Crystal	Symmetry	System	Functional	Remark	Result	observed
HfZrSe3Te	Pm	sheet, 2-layer slab	PBE+D3(BJ)	-	cleavage energy 0.46 J/m2	-
In2AlP2As	P3m1	(11-20) surface, 4.2 Å slab	HSE06@PBE	-	theoretical smallest direct gap 2.688 eV	-
Sr2RuNbO6	I4/m	-	PW91	-	density of states within about 0.4 eV of the Fermi level 0.297 states/eV per atom; spin polarisation near the Fermi level -62.45 %; largest spin moment on one atom 0.738 μB	-
ZrSnTi2Se8	-	sheet	r²SCAN	-	theoretical band gap 0.00 eV	-
HgSbS3	P-1	-	PBE+D3(BJ)	-	mean electron mass 0.22 m_e	-
zirconium titanate (ZrTiO4)	Pmma	-	GGA-PBEsol	-	volume 12.7 Å³/atom	-
Sn3S4Se2	-	neutral Sn vacancy (next to 3 S and 3 Se) in a sheet, 27 atoms/cell	HSE06@PBE	-	theoretical widest gap near the Fermi level 1.568 eV; theoretical gap between filled and empty levels 1.568 eV	-
beta-beryllia	-	(0 0 1) surface, 9.4 Å slab	HSEsol	-	electron affinity 1.28 eV	BeO (P63mc): electron affinity = 1.5 eV
GaInAsSb	P3m1	-	GGA-PBE	-	energy of formation -0.19 eV/atom	-
GeSiO4	C2	-	PBEsol+D3	-	energy of formation -2.13 eV/atom	-
CuPt-ordered InGaP2	-	(11-20) surface, 4.0 Å slab	r²SCAN	-	electron affinity 3.62 eV	-
Ga2Te2ClI	P2/m	sheet, 1 layer	HSE06@PBE	-	theoretical band gap 2.51 eV	-
TaTiRu2	P4/mmm	(110) surface, 4.4 Å film	PET-OMat-S (machine-learned potential)	-	surface energy 2.20 J/m2	-
Pb4SnS2Se3	R-3m	(11-20) surface, 6.5 Å slab	SevenNet-0 (machine-learned potential)	-	surface energy 0.36 J/m2	-
Ti2SiGe3	C2	(1 0 0) surface, 4.3 Å slab	GGA-PBE	-	density of states within about 0.2 eV of the Fermi level 0.786 states/eV per atom	-
BeFeNiSi	F-43m	(110) surface, 9.5 Å film	GGA-PBEsol	doubtful	density of states within about 0.2 eV of the Fermi level 0.596 states/eV per atom	-
Sb4S3Te3	C2/m	sheet, 1-layer	PBE+D3(BJ)	doubtful	hole mass (harmonic mean over directions) 0.927 m_e	-
Sn2GeSi	P3m1	neutral Ge on the Si site (next to 1 Ge and 3 Sn), pure-element reservoirs, 32-atom supercell	LDA	doubtful: it includes the strain energy of another functional's geometry	defect formation energy -0.23 eV	-
SnSiC2	P3m1	(11-20) surface, 5.0 Å slab	PBE+D3(BJ)	doubtful: it includes the strain energy of another functional's geometry	surface energy 2.13 J/m2	-
W2Mo2S3Te5	Pm	-	LAK	-	theoretical widest gap near the Fermi level 0.288 eV; theoretical gap between filled and empty levels 0.288 eV	-
HfSi3O8	C2/m	N dopant on an O site (site 2 of 3), doped with 12.5% nitrogen	GGA-PBEsol	-	net spin moment of the cell 1 μB; largest spin moment on one atom 0.510 μB	-
NiSi2	Fm-3m	neutral Ni-on-Si antisite, 24-atom cell, Ni-rich	GGA-PBEsol	doubtful: it includes the strain energy of another functional's geometry	defect formation energy -0.73 eV	-
1T-titanium(IV) sulfide	P-3m1	Sb dopant on a S site, +1.5% biaxial strain in the (0001) plane, 1/18 doping	PBE+D3(BJ)	-	substitution energy 1.95 eV	-
Ga6P3Sb2As	C2	-	GGA-PBE	-	volume 24.1 Å³/atom	-
HfZrTi2Si8	Cm	Ta dopant on a Ti site, on 1 of 4 sublattice sites	r2SCAN+SOC	-	density of states within about 0.4 eV of the Fermi level 0.300 states/eV per atom	-
Ga2AlAsSb2	Imm2	-	GGA-PBE	-	lattice constant a 4.290 Å; lattice constant b 4.300 Å; lattice constant c 18.11 Å	-
platinum(IV) sulfide (PtS2)	P-3m1	sheet, 2-layer slab	rev-vdW-DF2	-	ionization energy 5.79 eV	-
Bi2Sb2Se3Te3	C2/m	(0 1 0) surface, 4.2 Å slab	GGA-PBEsol	-	surface energy 0.29 J/m2	-
YNi2Si2	I4/mmm	(1 0 0) surface, 3.9 Å slab	PET-OMat-S (machine-learned potential)	-	surface energy 1.65 J/m2	-
SnSi5N8	Pm	neutral N vacancy (site 4 of 8), 28 atoms/cell	r²SCAN	-	largest shift of a host atom 0.566 Å	-
VCr2O6	P4_2/mnm	(0 0 1) surface, 8.6 Å slab	GGA-PBEsol	-	surface energy 1.48 J/m2	-
lead difluoride (PbF2)	P4_12_12	(0 0 1) surface, 8.0 Å slab	optB86b-vdW	doubtful: it includes the strain energy of another functional's geometry	surface energy 0.43 J/m2	-